Computed values

With SevenNet-l3i5 (machine-learned potential), we obtain for tetragonal LiBrF4 [I-4, No. 82] a formation energy from the elements of -1.7 eV atom⁻¹.
With DFT-PBEsol, we obtain for monoclinic MnAg2F6 [C2/m, No. 12] a formation energy from the elements of -1.7 eV atom⁻¹.
With PET-OMat-S (machine-learned potential), we obtain for tetragonal ThCs2IBr5 [I4mm, No. 107] a formation energy from the elements of -1.9 eV atom⁻¹.
Calculations on MgSc3Ru2Ir2Zn4 [Cm] with SOGGA (remark: doubtful: it includes the strain energy of another functional's geometry) yield a formation energy from the elements of -0.4 eV atom⁻¹.
With PET-OMat-S (machine-learned potential), we obtain for orthorhombic In2CrS4 [Imma, No. 74] a formation energy from the elements of -0.6 eV atom⁻¹.
Calculations on tetragonal Fe4MnHf5 [P4/mmm, No. 123] with DFT-r2SCAN yield a formation energy from the elements of -0.1 eV atom⁻¹.
With r²SCAN+SOC, we obtain for La10ZnAgPb6 [P-31m] a formation energy from the elements of -0.7 eV atom⁻¹.
Calculations on FeNi3B2 [C2] with MACE-MPA-0 (machine-learned potential) yield a formation energy from the elements of -0.3 eV atom⁻¹.